AM05+U gives Au5Lu (space group F-43m, cubic) a density of states within about 0.2 eV of the Fermi level of 0.491 states/eV per atom.
BEEF-vdW predicts that ZnAl (space group R-3m) has a density of states within about 0.2 eV of the Fermi level of 0.337 states/eV per atom, a Drude plasma energy (mean over directions) of 10.33 eV, a Drude plasma energy (in the basal plane) of 9.919 eV, a Drude plasma energy (along c) of 11.11 eV, a resistivity times mean free path, ρλ (mean over directions) of 6.711 10⁻¹⁶ Ω m² and a resistivity times mean free path, ρλ (in the basal plane) of 7.060 10⁻¹⁶ Ω m².
rVV10 gives tantalum(IV) selenide (space group R-3m, rhombohedral) ([11-20] axis strained uniaxially by -0.75%) a density of states within about 0.2 eV of the Fermi level of 0.572 states/eV per atom, a mean Fermi velocity of 4.741 10⁵ m/s, an energy relative to the unstrained cell of 0.449 meV/atom and a uniaxial stress, positive in tension of -0.851 GPa.
DFT (PBEsol) predicts that HfZrTiSe6 (space group P3m1) has a density of states within about 0.2 eV of the Fermi level of 0.168 states/eV per atom.
HSE12 predicts that GaTa (space group Cmcm, orthorhombic) has a density of states within about 0.2 eV of the Fermi level of 0.163 states/eV per atom and a mean Fermi velocity of 5.723 10⁵ m/s.
PBEsol+SOC gives RuPt (space group P4/mmm) a density of states within about 0.2 eV of the Fermi level of 1.360 states/eV per atom and a mean Fermi velocity of 4.656 10⁵ m/s.
r2SCAN meta-GGA gives CuHfSc4 (space group P4/mmm, tetragonal) (lattice fixed to that of Sc4HfAg) a density of states within about 0.2 eV of the Fermi level of 1.098 states/eV per atom, a Drude plasma energy (mean over directions) of 2.528 eV, a Drude plasma energy (in the basal plane) of 2.904 eV, a Drude plasma energy (along c) of 1.523 eV, a resistivity times mean free path, ρλ (mean over directions) of 18.12 10⁻¹⁶ Ω m² and a resistivity times mean free path, ρλ (in the basal plane) of 15.12 10⁻¹⁶ Ω m².
DFT (PBEsol) predicts that CoTiSi (space group P4/nmm, tetragonal) has a density of states within about 0.2 eV of the Fermi level of 0.824 states/eV per atom, a shear modulus (Hill average) of 96.81 GPa, a Young's modulus (Hill average) of 247.1 GPa, an elastic constant C11 of 273.0 GPa, an elastic constant C12 of 158.1 GPa and an elastic constant C13 of 109.3 GPa.
r2SCAN meta-GGA gives ZnNi2Sc3 (space group P4/mmm, tetragonal) (-1.2% isotropic strain within the (100) plane) a density of states within about 0.2 eV of the Fermi level of 0.586 states/eV per atom, an energy relative to the unstrained cell of 2.614 meV/atom and a mean in-plane stress, positive in tension of -2.051 GPa.
DFT (PBEsol) gives SnAlSc (space group Cmcm, orthorhombic) a density of states within about 0.2 eV of the Fermi level of 0.423 states/eV per atom, a shear modulus (Hill average) of 30.19 GPa, a Young's modulus (Hill average) of 80.04 GPa, a Drude plasma energy (mean over directions) of 3.999 eV, a resistivity times mean free path, ρλ (mean over directions) of 17.88 10⁻¹⁶ Ω m² and a Poisson's ratio (Hill average) of 0.326.
HSE06 hybrid DFT predicts that AuSb (space group P2_1/m, monoclinic) has a density of states within about 0.2 eV of the Fermi level of 0.379 states/eV per atom and a mean Fermi velocity of 11.30 10⁵ m/s.
r2SCAN+SOC gives In2Zr3Si (space group P4/mmm, tetragonal) a density of states within about 0.2 eV of the Fermi level of 0.552 states/eV per atom.
AM05 gives Ag2CaAs2 (space group P-3m1, trigonal) a density of states within about 0.2 eV of the Fermi level of 0.551 states/eV per atom.
DFT (PBEsol) predicts that Zr3Li (space group Cmcm, orthorhombic) has a density of states within about 0.2 eV of the Fermi level of 1.064 states/eV per atom, a shear modulus (Hill average) of 23.01 GPa, a Young's modulus (Hill average) of 62.12 GPa, a Poisson's ratio (Hill average) of 0.350, a longitudinal speed of sound in a polycrystal of 4.233 km/s and a transverse speed of sound in a polycrystal of 2.035 km/s.
v2-sregTM gives AgZr4Hf (space group P4/mmm, tetragonal) a density of states within about 0.2 eV of the Fermi level of 1.129 states/eV per atom.
DFT-LDA gives Ni2Al (space group Cmc21) a density of states within about 0.2 eV of the Fermi level of 0.714 states/eV per atom.
DFT-LDA predicts that Cd4Mo (space group Im-3m, cubic) has a density of states within about 0.2 eV of the Fermi level of 0.797 states/eV per atom, a spin polarisation near the Fermi level of -33.30 % and a largest spin moment on one atom of 1.241 μB.
AM05 predicts that W2Cr (space group C2/m, monoclinic) (lattice fixed to that of VW2) has a density of states within about 0.2 eV of the Fermi level of 0.613 states/eV per atom.
HSE06 hybrid DFT predicts that W2MoSnC4 (space group P3m1) has a density of states within about 0.2 eV of the Fermi level of 0.245 states/eV per atom.
DFT (PBEsol) predicts that α-hafnium metal has a density of states within about 0.2 eV of the Fermi level of 0.811 states/eV per atom, a mean Fermi velocity of 3.914 10⁵ m/s, a Drude plasma energy (mean over directions) of 4.240 eV, a Drude plasma energy (in the basal plane) of 4.170 eV, a Drude plasma energy (along c) of 4.377 eV and a resistivity times mean free path, ρλ (mean over directions) of 13.64 10⁻¹⁶ Ω m².
TASK predicts that Ag2SnGeAs2 (space group P1) (on the lattice of Au2SnGeAs2) has a density of states within about 0.2 eV of the Fermi level of 0.106 states/eV per atom.
r2SCAN meta-GGA gives Cu2AuSiS4 (space group I-42m, tetragonal) a density of states within about 0.2 eV of the Fermi level of 0.663 states/eV per atom.
PBEsol+SOC predicts that CaAu3SnGe (space group P-6m2) has a density of states within about 0.2 eV of the Fermi level of 0.446 states/eV per atom.
r2SCAN meta-GGA gives Ba2AuIn3 (space group Cm) (+3% biaxial strain in the (001) plane, other dimensions held) a density of states within about 0.2 eV of the Fermi level of 0.606 states/eV per atom, an energy relative to the unstrained cell of 14.57 meV/atom and a mean in-plane stress, positive in tension of 2.359 GPa.